MnFeF4 (P21/c)
functional: r2SCAN+U
modulus of elasticity in shear: 31.1 GPa
Young's modulus: 84.6 GPa
Poisson coefficient: 0.36
density: 4.06 g cm⁻³
K: 99.3 GPa
Ranganathan–Ostoja-Starzewski anisotropy index: 2.2

AgPt(PO4)2 (P-1)
functional: r²SCAN
ω$_p$: 0.93 eV
square root of the mean-square Fermi velocity: 1.35 ×10⁵ m/s
electrical resistivity times electron MFP: 83.0 ×10⁻¹⁶ Ω m²
lowest Drude plasma frequency: 0.45 eV
largest principal value of ω$_p$: 1.37 eV
figure of merit ρλ along the optimal transport axis: 43.4 ×10⁻¹⁶ Ω m²

monoclinic IrZnBaO$_5$ (C2/c, No. 15)
functional: r2SCAN shifted to the HSE06 gap
refractive index at 589 nm normal to the bc plane: 3.42
index of refraction for b-polarized light (589 nm): 3.75
index of refraction along c at a wavelength of 589 nm: 5.08

Ta2Ru3 (I4/mmm)
functional: r²SCAN
wavelength at the reflectance minimum: 470 nm
dip reflectivity R$_{dip}$: 53 %

orthorhombic PaScNaSe$_4$ (Imma, No. 74)
functional: r2SCAN+rVV10
nearest-neighbour Sc–Se distance: 2.72 Å
nearest-neighbour Na–Se distance: 2.78 Å
nearest-neighbour Pa–Se distance: 2.85 Å

tetragonal MgCs$_2$I$_2$Br$_2$ (I4/mmm, No. 139)
functional: r2SCAN+rVV10
calculated SOC-corrected minimum direct gap: 3.77 eV

cubic Ga$_4$Mn$_3$CaO$_{12}$ (Im$\bar{3}$, No. 204)
functional: r2SCAN+U
ω$_p$: 1.26 eV
square root of the mean-square Fermi velocity: 1.38 ×10⁵ m/s
electrical resistivity times electron MFP: 45.0 ×10⁻¹⁶ Ω m²
degree of transport spin polarisation: 100 %

BaPb3Ti4O12 (Pmm2)
functional: r²SCAN
Ba 5p orbital occupancy per atom: 5.9
occupied Ba 5p band centre relative to the VBM: -10.72 eV
Pb 6s orbital occupancy per atom: 1.8
occupied Pb 6s band centre relative to the VBM: -5.42 eV
Pb 6p orbital occupancy per atom: 0.9
occupied Pb 6p band centre relative to the VBM: -3.43 eV

cubic In$_2$Ti$_6$H (Fm$\bar{3}$m, No. 225)
functional: r²SCAN
ω$_p$: 2.28 eV
square root of the mean-square Fermi velocity: 2.14 ×10⁵ m/s
electrical resistivity times electron MFP: 21.8 ×10⁻¹⁶ Ω m²

orthorhombic Fe$_4$Mn$_2$Ge$_2$C (Fmmm, No. 69)
functional: r²SCAN
nearest-neighbour Fe–C distance: 1.93 Å
nearest-neighbour Mn–C distance: 1.96 Å
nearest-neighbour Mn–Ge distance: 2.59 Å

orthorhombic Ga$_8$In$_3$Ca$_3$ (Immm, No. 71)
functional: r²SCAN
absorptive part of the interband relative permittivity at 0.5 eV: 108
absorptive part of the interband relative permittivity at 0.75 eV: 56
absorptive part of the interband relative permittivity at 1 eV: 38
absorptive part of the interband relative permittivity at 1.25 eV: 28
absorptive part of the interband relative permittivity at 1.5 eV: 26
absorptive part of the interband relative permittivity at 2 eV: 29

TaIrPd (Cmcm)
functional: r²SCAN
cell volume per atom: 15.5 Å^3/atom

orthorhombic PtNa$_2$Se$_2$ (Cmc2$_1$, No. 36)
functional: r²SCAN
average Bader charge of Na: 0.85 e
average Bader charge of Pt: -0.21 e
average Bader charge of Se: -0.75 e

Ba2ZnPaS5 (Cmc21)
functional: r2SCAN+rVV10
net magnetic moment μ: 0.00 Bohr magnetons per atom

rhombohedral IrMn$_3$Zr$_2$ (R$\bar{3}$m, No. 166)
functional: r²SCAN
L* (CIELAB colour): 79
CIELAB a*: 0.00
b* (CIELAB color): 2
chroma (C*$_{ab}$): 3

Tl2MgCr3F12 (R-3m)
functional: r2SCAN+U
magnetization: 0.42 T
Fermi-level spin polarization: 100 %

hexagonal BiInZr$_4$N$_2$ (P$\bar{6}$m2, No. 187)
functional: r²SCAN
absorptive part of the interband relative permittivity at 3 eV: 13
absorptive part of the interband relative permittivity at 5 eV: 8.0

CuMgRhF6 (P42nm)
functional: r²SCAN
single-crystal elastic constant C11: 118 GPa
single-crystal elastic constant C12: 95.1 GPa
single-crystal elastic constant C13: 92.2 GPa
single-crystal elastic constant C33: 166 GPa
single-crystal elastic constant C44: 25.7 GPa
single-crystal elastic constant C66: 69.6 GPa

Ba3Cr2NpO9 (P-3m1)
functional: r2SCAN+U
calculated bandgap energy: 1.66 eV

triclinic C$_{24}$H$_{32}$N$_2$O$_4$ (P$\bar{1}$, No. 2)
functional: r2SCAN+rVV10
effective hole mass 9° away from the [10$\bar{1}$] direction: 1.3 m₀
m* of holes at 24° from the a-axis: 10 m₀
m$_h$* (6° from b*): 15 m₀

monoclinic Rb$_4$As$_2$Se$_5$ (Cm, No. 8)
functional: r2SCAN+rVV10 shifted to the HSE06 gap
calculated absorption edge offset above E$_g$: 0.12 eV
direct optical absorption onset E$_{onset}$ at 10 μm⁻¹: 3.01 eV
α$_{dir}$(589 nm): 0.00 per μm
ideal solar cell efficiency for a 0.5 μm thick absorber with direct absorption only: 9.2 %

monoclinic Pu$_2$KF$_8$ (C2/m, No. 12)
functional: r²SCAN
magnetization: 0.63 T
Fermi-level spin polarization: 100 %

tetragonal Rh$_7$Sr$_2$P$_6$ (P$\bar{4}$2$_1$m, No. 113)
functional: r²SCAN
Rh 4d orbital occupancy per atom: 8.4
mean energy of the filled rhodium 4d states measured from the Fermi level: -3.28 eV
P 3p orbital occupancy per atom: 3.5
mean energy of the filled phosphorus 3p states measured from the Fermi level: -4.76 eV

orthorhombic InMg$_2$SbN$_4$ (Pmn2$_1$, No. 31)
functional: r²SCAN
bulk modulus divided by modulus of rigidity: 2.04
longitudinal wave velocity: 6.53 km/s
transverse wave speed c$_T$: 3.56 km/s
mean sound speed: 3.97 km/s
Debye temperature (Θ$_D$): 491 K
κ$_{min}$: 1.3 W/mK